Computed values

LAK with a full core hole on r²SCAN geometries gives an O atom (neighbours Ga at 1.85 Å (which has 5 O), Ga at 1.86 Å (5 O), Zn at 1.87 Å (4 O)) in amorphous gallium zinc oxide with an atomic Ga:Zn ratio of 2:1 (no defects, quench #2, broadening = 1 eV, energy calibrated to expt. ZnO peak) (remark: not checked against measurements; a learned potential made the glass) an O K-edge XAS peak cross-section (1st of 3 peaks) of 1.19 Mb, an O K-edge absorption cross section at the 2nd of 3 peaks of 0.63 Mb and an O K-edge absorption cross section at the 3rd of 3 peaks of 0.41 Mb.

rev-vdW-DF2 predicts that Sn adatom on free-standing monolayer InSe (remark: such values missed their lab check) has a (+2/+1) double donor level above the valence band of 0.27 eV, a (+2/+1) double donor level below the conduction band of 1.19 eV, an ε(+2/+1) − E_vac of -5.89 eV, a (+1/0) donor level above the valence band of 0.88 eV, a (+1/0) donor level below the conduction band of 0.59 eV and an ε(+1/0) − E_vac of -5.28 eV.

RPBE on r²SCAN geometries gives one impact of a neutral 25 eV Cl atom on rearranged form of bare β-Si3N4(0001) (incident along the normal, on a line that passes 1.78 Å from N 0.8 Å below the top and 0.46 Å from Si 1.9 Å below the top, slab at 0 K, at the moment of the greatest force on the projectile) (remark: not checked against measurements; one trajectory, not a mean) a potential energy with respect to the substrate at rest and the projectile at infinite separation of 14.37 eV.

optB86b-vdW on r²SCAN geometries predicts that Sn diffusion via vacancies in MoN [#62] (replacing molybdenum, paired with a molybdenum vacancy, with b < c < a) (remark: not checked against measurements; the perfect host can distort, which makes this less sure; a structure wasn't relaxed in its final electronic state) has a vacancy–solute binding energy, positive for attraction of 1.03 eV.

r²SCAN with HSE06 band edges gives interstitial Cr in wurtzite BeO [P63mc] (in the growth that favours it most, with chemical potentials relative to the elements of 0 eV for Cr) (remark: a lower state may be missing; the guest may have taken a host atom's site; not checked against measurements) a charge-state -1 formation energy (E_F at the VB maximum) of 19.17 eV.

ωB97M-V/C-PCM//B3LYP-D4 gives the cleavage of the Mo–O bond by H3PO4 in water for the MoO2(OH)-OMoO2OH cluster model of MoO3 (no further explicit waters, etchant at 1 mol/L, an alternative to the lowest path found, a path on which the metal first binds the new group) (remark: this method missed its lab check; the metal has fewer neighbors than in many solids, so may react far more easily than its film; the metal may hold too few waters; ωB97M-V's barriers on metals are below measured ones; forms with a further bridge, which can be much lower, were left out) a Gibbs energy of activation at 25 °C taken as the largest increase from the reactants or any preceding minimum of 42.1 kJ mol⁻¹.

r2SCAN meta-GGA predicts that diffusion of the interstitial N along the coincidence interface of RuAl(110) with Ta-terminated WC-type TaN(0001) (6:10 supercell match, relative rotation 24.7°, with the strain (1.6% and -0.5%) applied to TaN) (remark: this method missed its lab check; an idealized interface) has a migration barrier along [001] of 1.94 eV, a migration barrier along [1-10] of 1.94 eV, a lowest activation energy for migration along the boundary minus that in the bulk of -0.03 eV and a migration barrier in the easiest direction minus the bulk's, plus the segregation energy of -1.58 eV.

r²SCAN+rVV10 predicts that the band of the Si-O stretch of OH bonded to Si (mixed with the motion of the slab's own bonds; bend of OH bonded to Si; 7 modes per cell) at the reacting site after the step Sn-O-H* + HfCl4 → Sn-O-HfCl3* + HCl (earlier: SnCl4 binds at O-H and loses Cl as HCl, then H2O replaces the grafted group's Cl with OH, releasing HCl (three times)) on hydroxylated (101) face of α-cristobalite SiO2 with 4.9 OH nm⁻² present as single silanols (simulation cell of 1.6 nm²) (remark: such values missed their lab check in r2SCAN+rVV10; the product may have lower forms) has an intensity-weighted average harmonic wavenumber of 955 cm⁻¹ and a harmonic frequency with H replaced by D of 934 cm⁻¹.